First-principles data

Formula	Space group	Functional	Result
CsAgPuCl6	P-31c	r²SCAN+rVV10	magnitude of the Pu spin magnetic moment with spin-orbit coupling 3.68 μ_B; net spin magnetic moment including spin–orbit interaction 3.84 μB per formula unit
Ra₂N₂I	C2/c, No. 15	hybrid DFT (HSE06)	computed band gap 0.5 eV
Sc₄ZrCo	C2/m, No. 12	DFT (r2SCAN)	elastic stiffness C11 115 GPa; elastic stiffness C12 38.7 GPa; elastic stiffness C13 31.4 GPa; elastic stiffness C22 141 GPa; elastic stiffness C23 45.2 GPa; elastic stiffness C33 112 GPa
Hg₂CdGeF₆	C2/m, No. 12	r²SCAN + spin-orbit coupling	SOC-corrected r2SCAN band gap 2.67 eV
Y₄ScIn₂	R-3m, No. 166	DFT (r2SCAN)	heat of formation -0.3 eV per atom
BaAgRhF₆	P312, No. 149	DFT (r2SCAN)	energy separation between the two highest valence bands 0.00 eV
Rb₂Y₂NpO₆	C2/m, No. 12	r²SCAN+U	average partial charge on rubidium by Bader partitioning 0.84 e; average partial charge on yttrium by Bader partitioning 2.18 e; average partial charge on neptunium by Bader partitioning 2.42 e; average partial charge on oxygen by Bader partitioning -1.41 e
CaLaY	P4/nmm	DFT (r2SCAN)	elastic stiffness C11 53.2 GPa; elastic stiffness C12 1.8 GPa; elastic stiffness C13 18.7 GPa; elastic stiffness C33 38.6 GPa; elastic stiffness C44 21.1 GPa; elastic stiffness C66 8.4 GPa
Ag2Au9Zn	P4/mmm	DFT (r2SCAN)	CIE 1976 lightness 89; a* value 6; b* value 30; CIELAB chroma 30
RbOs₂O₆ beta-pyrochlore	-	DFT (r2SCAN)	negative of the ratio of the real to the imaginary part of the permittivity at 633 nm 0.86; solar absorptance at zero transmittance 54 %; visible light transmittance of a 10 nm film 74 %; average interband ε₂ between 800 and 2500 nm 22
SrIrPdAl₂	P4/nmm, No. 129	DFT (r2SCAN)	ratio of absorption cross-section to particle volume for a small sphere suspended in water at wavelengths of 400 to 700 nm 21 μm²/μm³; ratio of absorption cross-section to particle volume for a small sphere suspended in water at wavelengths of 700 to 1350 nm 5.5 μm²/μm³
Na2SrUTe4	I-4m2	r²SCAN+rVV10 shifted to the HSE06 gap	no(589 nm) 2.76; n (E ∥ c, λ = 589 nm) 3.09